r2SCAN predicts that scandium cobalt antimonide (Sc4Co3Sb4) (No. 6) has a minimum cobalt–antimony bond distance d_min of 2.52 Å and a minimum scandium–cobalt bond distance d_min of 2.70 Å. r2SCAN gives sodium neptunium hafnium sulfide (Na2Np2HfS6) (No. 12) a formation energy from the elements of -1.89 eV atom⁻¹. r2SCAN predicts that lanthanum copper arsenide (LaCu4As3) (No. 123) (remark: metallic, and in good metals electrons carry most of the heat) has a bulk-to-shear modulus ratio of 3.04, a speed of sound (longitudinal) of 4.35 km/s, a transverse wave speed cT of 2.08 km/s, an average speed of sound of 2.34 km/s, a Debye temperature θD of 269 K and a minimum phonon thermal conductivity of 0.70 W/mK. HSE06 predicts that calcium magnesium mercury fluoride (CaMgHgF6) (No. 102) has a calculated electronic band gap of 5.00 eV. r2SCAN gives intermetallic Hf6RhIr5 (No. 12) a Re εr at 633 nm wavelength of 6.5 and an ε2 at 633 nm of 21. r2SCAN predicts that intermetallic BaCa2LaIn4 (No. 166) has an elastic modulus c11 of 73.9 GPa, an elastic modulus c12 of 21.6 GPa, an elastic modulus c13 of 19.2 GPa, an elastic modulus c33 of 60.7 GPa, an elastic modulus c44 of 17.5 GPa and an elastic modulus c14 of -11.8 GPa. r2SCAN gives iridium boride (IrB3) (No. 194) an average Bader volume per Ir atom of 14.4 Å3 and an average Bader volume per B atom of 6.6 Å3. r2SCAN predicts that CsIn3F10 (Pmma) has an average Bader volume per Cs atom of 33.6 Å3, an average Bader volume per In atom of 10.8 Å3 and an average Bader volume per F atom of 14.8 Å3. r2SCAN+U gives bismuth manganese oxide (Bi4Mn6O19) (No. 197) a 6s-projected electron count per Bi site in the occupied bands of 1.8, a centre of gravity of the occupied Bi 6s states with respect to the Fermi energy of -8.66 eV, a 6p-projected electron count per Bi site in the occupied bands of 1.2, a centre of gravity of the occupied Bi 6p states with respect to the Fermi energy of -3.79 eV, a 3d-projected electron count per Mn site in the occupied bands of 4.8 and a centre of gravity of the occupied Mn 3d states with respect to the Fermi energy of -4.05 eV. r2SCAN+U gives Cu1 Fe1 O6 Pb2 Sr2 (No. 26) a net spin moment of 0.00 Bohr magnetons per atom. r2SCAN gives intermetallic Sr2Ir2Al (No. 15) a product of resistivity and electron mean free path along the least favourable axis of 37.1 ×10⁻¹⁶ Ω m². r2SCAN predicts that B2 Be1 Ca1 O5 (No. 14) has a G-modulus of 66.2 GPa, a Young's modulus (Y) of 151 GPa, a Poisson coefficient of 0.14, a crystal density of 3.06 g/cm^3, a bulk modulus of 54.4 GPa and a universal anisotropy index (5G_V/GR + KV/KR − 6) of 1.9.